According to HSE06-D3(BJ)//r2SCAN+rVV10, the reaction Si-H* + MoCl5 → Si-MoCl4* + HCl on (0001)-oriented 4H-SiC whose topmost Si atoms each carry one chemisorbed H (supercell area of 0.98 nm²) (remark: not checked against measurements; on the hexagonally stacked one of this polytype's two terraces) has a reaction energy including product desorption, relative to the separated reactants of 1.06 eV.

At the r2SCAN+rVV10 level, tetrakis(dimethylamido)hafnium adsorbed on chlorinated m-HfO2(-111) (2.3 terminal Cl/nm², 6.9 bridging Cl/nm²) (supercell area of 1.31 nm²) (remark: includes the strain of a crowded layer) shows a dipole moment change per cell upon adsorption (positive end outward = positive) of 0.13 e Å, a shift in the adsorption energy due to zero-point vibrations of 0.04 eV and an adsorption entropy from harmonic vibrational frequencies at 250 °C and 1 bar of -219 J/(mol K).

At the optB88-vdW//r2SCAN+rVV10 level, MoCl5 adsorbed on a full inhibitor layer of butanethiol (bound by BuSH → C4H9S* + ½ H2; 5.9 per nm²) on clean (100) facet of Cu (supercell area of 1.01 nm²) (remark: not checked against measurements; the adsorbed precursor is ionized, so this holds only at about one per cell) shows a ΔE_ads for the molecularly adsorbed state (negative = stable) of -1.31 eV.

At the transition-state theory on rev-vdW-DF2//r2SCAN+rVV10 level, the reaction Ru(tmm)(CO)3 → Ru(tmm)(CO)2* + CO* (Ru(tmm)(CO)3 = tricarbonyl(trimethylenemethane)ruthenium) at a full inhibitor layer of (dimethylamino)trimethylsilane (bound by SiMe3(NMe2) → SiC5H14N* + H*; 2.7 per nm²), less one molecule per cell, on clean CoSi2(111) surface with Si-Co-Si trilayer termination (10 Pa gas pressure, 1.10 nm² cell) (remark: not checked against measurements; from a constrained structure, not a true saddle; the top may be a constrained point on the way into the layer; with estimated vibrations) shows a log10 of the net rate per site in s⁻¹ at 150 °C, ignoring competing reactions of -10.9, a log10 of the net rate per site in s⁻¹ at 250 °C, ignoring competing reactions of -9.1 and a log10 of the net rate per site in s⁻¹ at 350 °C, ignoring competing reactions of -7.9.

According to transition-state theory on r2SCAN+rVV10, the reaction O-[C5H13O2Si]* + HfCl4 → O-HfCl3* + [C5H13O2Si]Cl* at a full inhibitor layer of trimethoxy(propyl)silane (bound by Si(nPr)(OMe)3 + H* → SiC5H13O2* + CH4O; 2.0 per nm²) on amorphous TiO2 surface bearing 4.1 OH groups per nm² (10 Pa gas pressure, 1.46 nm² cell) (remark: not checked against measurements; from a constrained structure, not a true saddle; one patch of a glass that a learned potential made; the top may be a constrained point on the way into the layer; with estimated vibrations) has a log10(ν / s⁻¹) of the reaction out of the adsorbed state at 250 °C of 13.4 and a base-10 logarithm of the unimolecular rate constant from the adsorbed state in s⁻¹ at 250 °C of 2.4.

According to optB88-vdW//r2SCAN+rVV10, the reaction HfCp(NMe2)3 → Hf(NMe2)3* + C5H5* (HfCp(NMe2)3 = (cyclopentadienyl)tris(dimethylamido)hafnium) on bare W-terminated WC(0001) (supercell area of 0.88 nm²) (remark: r2SCAN+rVV10 missed its lab check on barriers; a higher saddle may lie on the way; crowded by its periodic images) has an energy barrier with respect to the adsorbed state of 1.63 eV and an ETS − E(separated reactants) of -1.50 eV.

According to transition-state theory on r2SCAN+rVV10, H2 adsorbed on a full inhibitor layer of acetylacetone (enol) (bound by Hacac + OH* → C5H7O2* + H2O; 2.5 per nm²) on disordered RuO2 adlayer on Ru(0001) with surface OH coverage of 3.8 per nm² (model of native RuOx on Ru) (supercell area of 1.57 nm²) (remark: this method missed its lab check on layers' densities and losses; may be too slow, as its settled product isn't used; one patch of a glass that a learned potential made) has an Arrhenius desorption activation energy of the intact molecule at 250 °C of 0.01 eV, a log10 of the prefactor of molecular desorption in s⁻¹ at 250 °C of 12.9, a log10 of the rate constant for non-dissociative desorption in s⁻¹ at 150 °C of 12.8, a log10 of the rate constant for non-dissociative desorption in s⁻¹ at 250 °C of 12.8, a log10 of the rate constant for non-dissociative desorption in s⁻¹ at 350 °C of 12.8 and a log10 of the rate constant for non-dissociative desorption in s⁻¹ at 450 °C of 12.8.

According to HSE06-D3(BJ)//r2SCAN+rVV10, the reaction Ru(dmpd)2 → Ru(dmpd)* + dmpd* (Ru(dmpd)2 = bis(2,4-dimethylpentadienyl)ruthenium) on amorphous Al2O3 with 7.2 OH per nm² (2.22 nm² cell) (remark: not checked against measurements; one patch of a glass that a learned potential made; other bonds change too; the slab has a lower form) has an E(adsorbed products) − E(separated reactants), with the surface annealed of 0.94 eV.

At the r2SCAN+rVV10 level, HfCl4 adsorbed on a full inhibitor layer of 1,2-ethanedithiol (bound by ethanedithiol → C2H5S2* + ½ H2; 3.4 per nm²), less one molecule per cell, on bare W(110) (1.48 nm² cell) shows a shortest distance from the molecule's Hf to the surface's W of 2.89 Å, a nearest-neighbor distance from the molecule's Hf to inhibitor S of 2.61 Å, a Δz of the precursor's Hf from the undisturbed layer's top heavy atom, positive above it of -1.1 Å and a Q_Bader(adsorbate) of -0.69 e.

At the transition-state theory on r2SCAN+rVV10 level, the reaction MoO2Cl2 → MoOCl2* + O* at a full inhibitor layer of CF3C2H4SH (bound by CF3C2H4SH → C3H4SF3* + ½ H2; 5.9 per nm²), less one molecule per cell, on clean (110) facet of Mo (10 Pa gas pressure, 1.54 nm² cell) (remark: not checked against measurements; from a constrained structure, not a true saddle; the inhibitors move aside, over an unknown barrier; the reference layer relaxed to a lower form; the top may be a constrained point on the way into the layer; with estimated vibrations) shows a log10(ν / s⁻¹) of the reaction out of the adsorbed state at 400 °C of 12.2 and a base-10 logarithm of the unimolecular rate constant from the adsorbed state in s⁻¹ at 400 °C of 5.6.

At the transition-state theory on optB88-vdW//r2SCAN+rVV10 level, the reaction [C4H9S]* + MoO2Cl2 → Cl* + [C4H9S]MoO2Cl at a full inhibitor layer of butanethiol (bound by BuSH → C4H9S* + ½ H2; 5.7 per nm²) on Ru(0001)-(2×2)-O (0.25 ML, hcp sites) (10 Pa gas pressure, 1.76 nm² cell) (remark: not checked against measurements; from a constrained structure, not a true saddle; the top may be a constrained point on the way into the layer; with estimated vibrations) shows a log10 of the net rate per site in s⁻¹ at 250 °C, ignoring competing reactions of -19.4, a log10 of the net rate per site in s⁻¹ at 400 °C, ignoring competing reactions of -15.0 and a log10 of the net rate per site in s⁻¹ at 550 °C, ignoring competing reactions of -12.2.

According to rev-vdW-DF2//r2SCAN+rVV10, (1,3-cyclohexadiene)(p-cymene)ruthenium adsorbed on amorphous Ta2O5 surface bearing 4.7 OH groups per nm² (supercell area of 1.27 nm²) (remark: not checked against measurements; one patch of a glass that a learned potential made; the slab has a lower form) has a ΔE_ads for the molecularly adsorbed state (negative = stable) of -1.20 eV.

According to rev-vdW-DF2//r2SCAN+rVV10, the reaction MoCl5 → MoCl4* + Cl* at a full inhibitor layer of pyridine (bound by pyridine → C5H4N* + ½ H2; 5.2 per nm²) on distorted bare cubic TaN(100) surface (supercell area of 1.54 nm²) (remark: not checked against measurements; from a constrained structure, not a true saddle; its electronic state is in doubt; the ideal slab's distortion is peculiar to this cell; the reference layer relaxed to a lower form) has an ETS − E(separated reactants) of -0.85 eV and an increase in TS energy caused by the inhibitor, relative to the uninhibited surface, each at its best site of 5.73 eV.

At the transition-state theory on optB88-vdW//r2SCAN+rVV10 level, the reaction O-[C6H11]* + Ru(EtCp)2 → O-Ru(EtCp)* + [C6H11]EtCp (Ru(EtCp)2 = bis(ethylcyclopentadienyl)ruthenium) at a full inhibitor layer of 3-hexyne (bound by hexyne + H* → C6H11*; 2.8 per nm²) on OH-covered wurtzite CoO(0001) (5.7 bridging OH/nm²) as a model for the native oxide on Co (10 Pa gas pressure, 1.40 nm² cell) (remark: not checked against measurements; from a constrained structure, not a true saddle; the final products' energy is unknown; this method nearly closes the oxide's gap; with estimated vibrations) shows a log10 of the net rate per site in s⁻¹ at 150 °C, ignoring competing reactions of -66.7, a log10 of the net rate per site in s⁻¹ at 250 °C, ignoring competing reactions of -54.2 and a log10 of the net rate per site in s⁻¹ at 350 °C, ignoring competing reactions of -45.6.

According to RPBE//r2SCAN+rVV10, the reaction WCl4* + H2 → WHCl3* + HCl on TiN(111) with the next layer's N sites all occupied by O, H on one in three O, and the product of WCl5 reacting at O-H* to give O-WCl4* and HCl (supercell area of 0.93 nm²) (remark: not checked against measurements; the precursor's own reaction is doubtful) has an E(adsorbed products) − E(separated reactants) of 1.13 eV, a reaction energy including product desorption, relative to the separated reactants of 0.87 eV and a desorption energy of the gaseous by-product of -0.25 eV.

At the optB88-vdW//r2SCAN+rVV10 level, tetrakis(dimethylamido)hafnium adsorbed on bare Rh(111) (0.99 nm² cell) (remark: not checked against measurements; crowded by its periodic images; its electronic state is in doubt; r2SCAN+rVV10's magnetism here may be an artefact) shows a ΔE_ads for the molecularly adsorbed state (negative = stable) of -3.33 eV.